Computed values

Within DFT (LDA), a sheet of 2H-WTe2 in P63/mmc (1 layer) is found to have an EA of 3.90 eV.
Within r2SCAN+rVV10, a neutral Ni vacancy in Hf2NiSi2 in P4/mbm (30-atom cell) is found to have an electronic DOS in a window of about ±0.4 eV centered on the Fermi energy of 0.367 states/eV per atom.
Within PET-OMat-S (machine-learned potential), the (100) surface plane of MnNi3 in I4/mmm (slab thickness = 3.5 Å) (remark: not the ground state) is found to have a surface formation energy of 2.18 J/m².
Within TASK, a 2D form of SbSe2 in C2/m (4L) is found to have a VBM depth below vacuum of 4.87 eV.
Within r2SCAN+rVV10, La6NiSn2 in Fm-3m is found to have a ΔHf of -0.53 eV atom⁻¹.
Within DFT-HSE06, Zr at the Gd position in Gd2Sn2O7 in Fd-3m (site fraction 1/8) (remark: doubtful) is found to have a total spin moment ms of the cell of 48.5 μ_B and a largest on-site spin moment of 6.844 μ_B.
Within HSEsol, the (11-20) surface of RbMgSbBr6 in P312 (3.5 Å film) (remark: doubtful: it includes the strain energy of another functional's geometry) is found to have a surface formation energy of 0.17 J/m².
Within MACE-MPA-0 (machine-learned potential), a neutral Fe-on-Ge antisite in La2Fe2GeSi in P4mm (24-atom cell, chemical potentials of the pure elements) is found to have an E_f of 1.97 eV.
Fr2Na3Br5 in C2/m was studied in DFT-HSE06, where its a equals 16.29 Å, its length of lattice vector b equals 4.741 Å, its cell length c equals 11.61 Å, its volumetric mass density equals 4.115 g/cm^3, its average distance from each atom to its closest neighbor equals 3.087 Å and its lattice angle β of the conventional cell equals 124.6 degrees.
The (100) surface of MgNiIn in Pnma (17.0 Å film) was studied in HSE12s+SOC, where its vacuum work function equals 3.93 eV.
Within DFT-PBEsol, the (110) surface plane of La5As4Bi in I4/mmm (slab thickness = 6.2 Å) is found to have a surface formation energy of 0.59 J/m².
Within PET-MAD-S 1.6 (machine-learned potential), MgBeZn2Te4 in Pm is found to have a Hill shear modulus of 22.50 GPa, a Young's modulus (Voigt–Reuss–Hill average) of 57.94 GPa, a maximum phonon frequency at Γ (simulation cell) of 420.6 cm⁻¹, an alloy formation enthalpy from the Pmn21 parent compounds BeZnTe2 and MgZnTe2 of 13.62 meV per atom, a Poisson's ratio from the Hill-averaged bulk and shear moduli of 0.288 and a longitudinal sound speed in the polycrystalline material of 3.896 km s⁻¹.